Simulation summary

According to B2GP-PLYP-D3(BJ)//ωB97X-D3(BJ), RuOBr → RuBr + O (gas phase) (remark: not checked against measurements; a ground state's spin is unsure) has a bond dissociation energy (BDE) at 0 K of 4.82 eV.
According to r2SCAN-D4//ωB97X-D3(BJ), the gas-phase dissociation Ga(NMe2)3 → Ga(NMe2)2 + NMe2 (remark: not checked against measurements) has a bond dissociation energy (BDE) at 0 K of 2.84 eV.
At the B2GP-PLYP-D3(BJ)//ωB97X-D3(BJ) level, the gas-phase dissociation Zr(iPr)Cl3 → Zr(iPr)Cl2 + Cl (remark: not checked against measurements) shows a bond dissociation energy (BDE) at 0 K of 5.13 eV.
At the B2GP-PLYP-D3(BJ)//ωB97X-D3(BJ) level, the Ge–I bond in gas-phase GeI (remark: not checked against measurements; an atom's spin-orbit lowering may be too small) shows a bond dissociation energy (BDE) at 0 K of 2.92 eV.
According to B2GP-PLYP-D3(BJ)//ωB97X-D3(BJ), the gas-phase dissociation GeH3(NEt2) → GeH3 + NEt2 (remark: not checked against measurements) has a bond dissociation energy (BDE) at 0 K of 3.02 eV.
At the ωB97M-V//ωB97X-D3(BJ) level, the gas-phase dissociation Ru(EtCp)Et(CO) → Ru(EtCp)(CO) + C2H5 (remark: not checked against measurements) shows a bond dissociation energy (BDE) at 0 K of 2.94 eV.
According to B2GP-PLYP-D3(BJ)//ωB97X-D3(BJ), SiFClBrI → SiFClBr + I (gas phase) (remark: not checked against measurements) has a bond dissociation energy (BDE) at 0 K of 3.13 eV.
According to ωB97M-V//ωB97X-D3(BJ), GaBr3 → GaBr2 + Br (gas phase) (remark: not checked against measurements) has a bond dissociation energy (BDE) at 0 K of 3.39 eV.
According to PBE0-D3(BJ)//ωB97X-D3(BJ), AlCl(PH3) → Al(PH3) + Cl (gas phase) (remark: not checked against measurements) has a bond dissociation energy (BDE) at 0 K of 4.83 eV.
According to PBE0-D3(BJ)//ωB97X-D3(BJ), the gas-phase dissociation CuCl(NMe3) → Cu(NMe3) + Cl (remark: not checked against measurements) has a bond dissociation energy (BDE) at 0 K of 4.91 eV.
According to ωB97M-V//ωB97X-D3(BJ), the gas-phase dissociation PCl2(NEt2) → PCl2 + NEt2 (remark: not checked against measurements) has a bond dissociation energy (BDE) at 0 K of 3.12 eV.
At the B2GP-PLYP-D3(BJ)//ωB97X-D3(BJ) level, the gas-phase dissociation SbOBr3 → SbOBr2 + Br (remark: not checked against measurements) shows a bond dissociation energy (BDE) at 0 K of 2.33 eV.
At the B2GP-PLYP-D3(BJ)//ωB97X-D3(BJ) level, the reaction CH2FCHF(g) → CH2F(g) + CHF(g) (parent molecule: 1,2-difluoroethyl radical) (remark: not checked against measurements) shows a bond dissociation energy (BDE) at 0 K of 3.81 eV.
At the B2GP-PLYP-D3(BJ)//ωB97X-D3(BJ) level, GeF(OH)3 → Ge(OH)3 + F (gas phase) (remark: not checked against measurements) shows a bond dissociation energy (BDE) at 0 K of 5.48 eV.
At the PBE0-D3(BJ)//ωB97X-D3(BJ) level, the reaction GaBr3(C2H4)(g) → GaBr3(g) + C2H4(g) (remark: not checked against measurements) shows a bond dissociation energy (BDE) at 0 K of 0.43 eV.
At the ωB97M-V//ωB97X-D3(BJ) level, Ir–C2H4 bond cleavage in gas-phase Ir(C2H4) (remark: not checked against measurements; includes a large, rough spin-orbit shift) shows a bond dissociation energy (BDE) at 0 K of 1.90 eV.
According to B2GP-PLYP-D3(BJ)//ωB97X-D3(BJ), the gas-phase dissociation AsH2(OSiMe3) → AsH(OSiMe3) + H (remark: not checked against measurements) has a bond dissociation energy (BDE) at 0 K of 2.83 eV.
At the PBE0-D3(BJ)//ωB97X-D3(BJ) level, the gas-phase dissociation AcOnBu → nBu + OAc (parent molecule: butyl acetate) (remark: not checked against measurements) shows a bond dissociation energy (BDE) at 0 K of 3.58 eV.
According to r2SCAN-D4//ωB97X-D3(BJ), the gas-phase dissociation RuF(CO) → RuF + CO (remark: not checked against measurements) has a bond dissociation energy (BDE) at 0 K of 2.46 eV.
According to B2GP-PLYP-D3(BJ)//ωB97X-D3(BJ), the reaction Rh(SiH3)(CO)(g) → Rh(CO)(g) + SiH3(g) (remark: not checked against measurements) has a bond dissociation energy (BDE) at 0 K of 3.06 eV.
According to PBE0-D3(BJ)//ωB97X-D3(BJ), ZrCl2I → ZrClI + Cl (gas phase) (remark: not checked against measurements) has a bond dissociation energy (BDE) at 0 K of 5.18 eV.
According to PBE0-D3(BJ)//ωB97X-D3(BJ), the gas-phase dissociation BEt → B + C2H5 (remark: not checked against measurements) has a bond dissociation energy (BDE) at 0 K of 3.68 eV.
According to PBE0-D3(BJ)//ωB97X-D3(BJ), the gas-phase dissociation SiF2(NHtBu) → SiF(NHtBu) + F (remark: not checked against measurements) has a bond dissociation energy (BDE) at 0 K of 4.54 eV.
According to ωB97M-V//ωB97X-D3(BJ), VF4 → VF3 + F (gas phase) (remark: not checked against measurements; a structure keeps a stray imaginary mode) has a bond dissociation energy (BDE) at 0 K of 4.52 eV.
According to ωB97M-V//ωB97X-D3(BJ), the gas-phase dissociation HfCp2F → HfCp2 + F (remark: not checked against measurements; a ground state's spin is unsure) has a bond dissociation energy (BDE) at 0 K of 6.89 eV.
At the r2SCAN-D4//ωB97X-D3(BJ) level, Fe–OH bond cleavage in gas-phase Fe(OH) (remark: not checked against measurements; a ground state's spin is unsure) shows a bond dissociation energy (BDE) at 0 K of 3.75 eV.
According to PBE0-D3(BJ)//ωB97X-D3(BJ), the gas-phase dissociation SiMe2F2 → SiMeF2 + CH3 (remark: not checked against measurements) has a bond dissociation energy (BDE) at 0 K of 4.03 eV.
At the ωB97M-V//ωB97X-D3(BJ) level, the reaction Ni(PF3)2(g) → Ni(PF3)(g) + PF3(g) (remark: not checked against measurements) shows a bond dissociation energy (BDE) at 0 K of 1.53 eV.
According to CCSD(T)//ωB97X-D3(BJ), CF3CHO → CF3CO + H (gas phase) (parent molecule: trifluoroacetaldehyde) (remark: not checked against measurements) has a bond dissociation energy (BDE) at 0 K of 3.92 eV.
At the B2GP-PLYP-D3(BJ)//ωB97X-D3(BJ) level, the gas-phase dissociation Sn(iPr)(NMe2)2 → Sn(iPr)(NMe2) + NMe2 (remark: not checked against measurements) shows a bond dissociation energy (BDE) at 0 K of 1.09 eV.
At the CCSD(T)//ωB97X-D3(BJ) level, the gas-phase dissociation GeCl2(CO) → GeCl2 + CO (remark: not checked against measurements) shows a bond dissociation energy (BDE) at 0 K of 0.10 eV.
At the ωB97M-V//ωB97X-D3(BJ) level, SbH2F → SbH2 + F (gas phase) (remark: not checked against measurements) shows a bond dissociation energy (BDE) at 0 K of 4.30 eV.